DFT results

NbSe$_{2}$Cl$_{2}$ (space group P$\bar{1}$, no. 2), nanosheet, 2 layers / HSE12 / computed minimum direct band gap: 2.386 eV
Sn2Ge2SeTe3 (space group R3m), neutral Se vacancy, 32-atom cell / r2SCAN (remark: doubtful) / computed E$_{gap}$ (HOMO-LUMO): 0.067 eV
Sc$_{6}$IrCo$_{5}$ (space group Cmmm, no. 65) / r2SCAN / mean density of states in a window of roughly ±0.4 eV centred on E$_{F}$: 0.479 states/eV per atom / near-E$_{F}$ spin polarization: -11.53 % / maximum local spin moment: 1.143 μB
Ta$_{2}$Nb$_{10}$Sn$_{3}$As (space group Pmmm, no. 47) / HSE06 / mean density of states in a window of roughly ±0.4 eV centred on E$_{F}$: 0.749 states/eV per atom